[HSE06 hybrid DFT] TiHf2 (Cmmm, no. 65): formation enthalpy = 0.2 eV per atom
[SCAN] CaSnTe2 (P4/mmm, no. 123): theoretical direct band gap = 0.245 eV
[vdW-DF-cx] vanadium pentoxide (P-1, no. 2), +2% uniaxial strain along [100], other dimensions held: theoretical band gap = 1.8 eV [experiment: V2O5 (Pmmn): band gap 2.17 eV (n-type, bulk oxide)]
[DFT-LDA] Hf2Pt2Se7Te (P3m1, no. 156) (remark: doubtful: the gap is so narrow that the bands may be crossed or inverted): theoretical band gap = 0.0 eV
[r2SCAN meta-GGA] SrCu2Te2 (I4/mmm, no. 139), +2.4% uniaxial strain along [100]: theoretical direct band gap = 0.735 eV
[r2SCAN meta-GGA] TaNbCo4Al6 (I4/mmm, no. 139), +1% biaxial strain in the (100) plane, other dimensions held: theoretical band gap = 0.0 eV
[HSE06 hybrid DFT] Si5C3 (Amm2, no. 38): near-Fermi-level density of states (DOS, window half-width ≈ 0.2 eV) = 0.211 states/eV per atom
[HSE06 hybrid DFT] Ge4RuP4 (P1, no. 1): theoretical band gap = 1.9 eV
[MACE-MPA-0 (machine-learned potential)] NiAu4Ag (P4/mmm, no. 123): V/N = 17 Å3/atom
[r2SCAN meta-GGA] SrSeF6 (C2/m, no. 12) (remark: without LO-TO splitting): ω_max(Γ) = 569 cm⁻¹
[AM05] Zr2Co2Ag (Immm, no. 71): net magnetization = 0.1 μ_B/atom
[r2SCAN meta-GGA] YScIn2N4 (C2/m), +2.4% biaxial strain in the (001) plane: cell length a = 11.03 angstrom, cell parameter along the b axis = 3.417 angstrom, c lattice constant = 5.721 angstrom, ρ = 6.607 g/cm^3, average nearest-neighbor distance ⟨d_NN⟩ = 2.267 angstrom, shortest In nearest-neighbour distance = 2.244 angstrom